Simulation summary

free-standing (001) slab of polar orthorhombic (Pca21) HfO2 with 6 cation layers, polar axis c, 1×2 cell, with 2 × (OH⁻ added on the positive face and H⁺ added on the negative face), doped with 1 Ce for Hf per 52 Å² cell, dopants in the middle layers
functional: r2SCAN+rVV10
remark: not checked against measurements; includes a lasting rearrangement of the host; sensitive to the arrangement of H; its sign can depend on which middle layer the dopants took
change on doping in the vacuum-level step (polarization's positive face minus polarization's negative face): 0.20 eV

a free-standing (001) film of 6 cation layers cut from polar orthorhombic (Pca21) HfO2, polar axis c, 1×2 cell, with 2 × (OH⁻ added on the positive face and H⁺ added on the negative face), doped with 1 Al for Hf and 1 F for O per 52 Å² cell, dopants in the outermost cation layer at the polarization's negative face
functional: LDA on r2SCAN+rVV10 geometries
remark: not checked against measurements; sensitive to the arrangement of H
change on doping in the vacuum-level step (polarization's positive face minus polarization's negative face): -1.02 eV

free-standing (001) slab of polar orthorhombic (Pca21) HfO2 with 6 cation layers, polar axis: c, cell: 1x2 (52 Å²), adsorbates per cell: 2 each of OH⁻ (positive face) and H⁺ (negative face), dopants per cell: 2 La on Hf sites (middle layers), O vacancies per cell: 1
functional: r2SCAN on r2SCAN+rVV10 geometries
remark: not checked against measurements; the doped film is only metastable; sensitive to the arrangement of H; its sign can depend on which middle layer the dopants took
change on doping in the vacuum-level step (polarization's positive face minus polarization's negative face): -1.54 eV

free-standing (001) slab of polar orthorhombic (Pca21) HfO2 with 6 cation layers, c as the polar axis, (1×2) cell, adsorbates: 2 OH⁻ (positive face) and 2 H⁺ (negative face), defects per 52 Å² cell: 1 Ba_Hf and 1 V_O, dopant site: outermost cation layer at the negative polar face
functional: PBEsol on r2SCAN+rVV10 geometries
remark: not checked against measurements; sensitive to the arrangement of H
change on doping in the vacuum-level step (polarization's positive face minus polarization's negative face): -0.55 eV

free-standing (100) slab of polar orthorhombic (Pca21) Hf0.5Zr0.5O2 with 6 cation layers, polar axis c, Hf and Zr in alternate planes, 1×2 cell, bare, doped with 1 Sr for Hf and 1 O vacancy per 51 Å² cell, dopants in the middle layers
functional: r2SCAN+rVV10
remark: not checked against measurements; its sign can depend on which middle layer the dopants took
change on doping in the vacuum-level step (face with the higher vacuum level before doping minus face with the lower vacuum level before doping): -0.61 eV

free-standing (001) slab of polar orthorhombic (Pca21) Hf0.5Zr0.5O2 with 6 cation layers, polar axis c, Hf and Zr in alternate planes, 1×2 cell, with 2 × (OH⁻ added on the positive face and H⁺ added on the negative face), doped with 1 Ge for Hf per 53 Å² cell, dopants in the outermost cation layer at the polarization's negative face
functional: r2SCAN on r2SCAN+rVV10 geometries
remark: not checked against measurements; includes a lasting rearrangement of the host; sensitive to the arrangement of H
change on doping in the vacuum-level step (polarization's positive face minus polarization's negative face): -1.30 eV

free-standing (100) slab of polar orthorhombic (Pca21) Hf0.5Zr0.5O2 with 6 cation layers, polar axis c, Hf and Zr in alternate planes, 1×2 cell, bare, doped with 2 N for O and 1 O vacancy per 51 Å² cell, dopants in the middle layers
functional: r2SCAN+rVV10
remark: not checked against measurements; the doped film is only metastable; its sign can depend on which middle layer the dopants took
change on doping in the vacuum-level step (face with the higher vacuum level before doping minus face with the lower vacuum level before doping): -0.21 eV

free-standing (001) slab of polar orthorhombic (Pca21) Hf0.5Zr0.5O2 with 6 cation layers, polar axis c, Hf and Zr in alternate planes, 1×2 cell, with 2 × (OH⁻ added on the positive face and H⁺ added on the negative face), doped with 2 Y for Hf and 1 O vacancy per 53 Å² cell, dopants in the outermost cation layer at the polarization's positive face
functional: r2SCAN+rVV10
remark: not checked against measurements; includes a lasting rearrangement of the host; sensitive to the arrangement of H
change on doping in the vacuum-level step (polarization's positive face minus polarization's negative face): 0.13 eV

free-standing (001) slab of polar orthorhombic (Pca21) HfO2 with 6 cation layers, polar axis c, 1×2 cell, with 2 × (OH⁻ added on the positive face and H⁺ added on the negative face), doped with 1 Ta for Hf and 1 N for O per 52 Å² cell, dopants in the outermost cation layer at the polarization's positive face
functional: PBEsol on r2SCAN+rVV10 geometries
remark: not checked against measurements; includes a lasting rearrangement of the host; sensitive to the arrangement of H
change on doping in the vacuum-level step (polarization's positive face minus polarization's negative face): -0.54 eV

free-standing (001) slab of polar orthorhombic (Pca21) HfO2 with 6 cation layers, polar axis: c, cell: 1x2 (52 Å²), adsorbates per cell: 2 each of OH⁻ (positive face) and H⁺ (negative face), dopants per cell: 2 Dy on Hf sites (middle layers), O vacancies per cell: 1
functional: r2SCAN+rVV10
remark: not checked against measurements; the doped film is only metastable; sensitive to the arrangement of H; its sign can depend on which middle layer the dopants took
change on doping in the vacuum-level step (polarization's positive face minus polarization's negative face): -1.47 eV

free-standing (001) slab of polar orthorhombic (Pca21) ZrO2 with 6 cation layers, c-axis polarization, 1×2 cell (53 Å²) containing 1 O vacancy and 2 Al in place of Zr, the dopants in the outermost cation plane on the P+ side, with 2 OH⁻ adsorbed on P+ and 2 H⁺ on P−
functional: LDA on r2SCAN+rVV10 geometries
remark: not checked against measurements; includes a lasting rearrangement of the host; sensitive to the arrangement of H
change on doping in the vacuum-level step (polarization's positive face minus polarization's negative face): -0.02 eV

free-standing (001) slab of polar orthorhombic (Pca21) HfO2 with 6 cation layers, c as the polar axis, (1×2) cell, adsorbates: 2 OH⁻ (positive face) and 2 H⁺ (negative face), defects per 52 Å² cell: 2 Sm_Hf and 1 V_O, dopant site: outermost cation layer at the negative polar face
functional: PBEsol on r2SCAN+rVV10 geometries
remark: not checked against measurements; sensitive to the arrangement of H
change on doping in the vacuum-level step (polarization's positive face minus polarization's negative face): 0.27 eV